Crystal, System, Method, Remark, Result
α-cristobalite SiO2(101) surface with 4.9 single silanols/nm², "etch step (*O)2SiF2 + HBr(g) → (*O)SiBrF2 + *OH (HBr breaking the Si-O back bond; once the site has reacted with 1 HF), A_cell = 1.63 nm²", rev-vdW-DF2//r2SCAN+rVV10, not checked against measurements, pre-reaction adsorption energy (negative = favorable) -0.40 eV; energy of reaction (infinitely separated reactants to product) 0.26 eV; relative energy of the product at the best site found (separated reactants as zero) 0.08 eV
"Si(100)-(2×1):NH2,H (1 NH2 + 1 H per dimer, all NH2 on one side of the row)", "reaction N-H* + GaMe3 → N-GaMe2* + CH4 (first ligand exchange), A_cell = 1.18 nm²", HSE06-D3(BJ)//r2SCAN+rVV10 with a CCSD(T) cluster correction, not checked against measurements, adsorption energy prior to reaction (negative values indicate binding) -1.06 eV; energy of reaction ΔE_r (reactants and products both separated) -1.55 eV; E(adsorbed products before desorption) − E(separated reactants) -1.73 eV; ΔE for desorption of the volatile product 0.18 eV